LaRhHg2 (space group Cmcm); r²SCAN; mean formation energy of a set of vacancies 1.13 eV
Mn₂Co₃Al (space group Cmmm); r²SCAN; mean formation energy of a set of vacancies 1.70 eV
Hf₃Cu₄Si₄ (space group Immm); r²SCAN; mean formation energy of a set of vacancies 0.99 eV
Hf₂Ta₂Al₃ (space group P6/mmm); r²SCAN; mean formation energy of a set of vacancies 2.52 eV
Pd₂Sb (space group Cmc2₁); r²SCAN; mean formation energy of a set of vacancies 0.76 eV
MgCoNi (space group Amm2); r²SCAN; mean formation energy of a set of vacancies 1.55 eV
LiHf₂Al₃ (space group R3̄m); r²SCAN; mean formation energy of a set of vacancies 2.14 eV
L12 Ni₃Ge (space group Pm3̄m); r²SCAN; mean formation energy of a set of vacancies 1.36 eV
Sc₂Fe₃Ru (space group P6₃/mmc); r²SCAN; mean formation energy of a set of vacancies 2.77 eV
Hf₂MnAl₃ (space group R3̄m); r²SCAN; mean formation energy of a set of vacancies 2.22 eV
NaRh4Ge6 (space group I-42m); r²SCAN; mean formation energy of a set of vacancies 1.77 eV
ScCoSi (space group P4/nmm); r²SCAN; mean formation energy of a set of vacancies 2.31 eV
Ti₂CoSi₂ (space group C2/m); r²SCAN; mean formation energy of a set of vacancies 2.02 eV
Fe₇Ni (space group Im3̄m); r²SCAN; mean formation energy of a set of vacancies 1.90 eV
ScAgSn (space group P6̄2m); r²SCAN; mean formation energy of a set of vacancies 0.98 eV
NbWSi (space group Pnma); r²SCAN; mean formation energy of a set of vacancies 1.58 eV
Er₃NiCu₂Al₃ (space group P6̄2m); r²SCAN; mean formation energy of a set of vacancies 1.70 eV
TmFe₃Si₂ (space group P6/mmm); r²SCAN; mean formation energy of a set of vacancies 2.46 eV
LaLuIr₄ (space group F4̄3m); r²SCAN; mean formation energy of a set of vacancies 1.60 eV
Fe2Co5Al (space group Pbam); r²SCAN; mean formation energy of a set of vacancies 1.43 eV
HoTcAl (space group Imma); GGA-PBEsol; mean formation energy of a set of vacancies 2.31 eV
Sr3Ni4Ge4 (space group Immm); r²SCAN; mean formation energy of a set of vacancies 1.32 eV
Ni₅Cu₃ (space group R3̄m); r²SCAN; mean formation energy of a set of vacancies 1.37 eV
MnRh6Zn5 (space group Cmmm); r²SCAN; mean formation energy of a set of vacancies 1.54 eV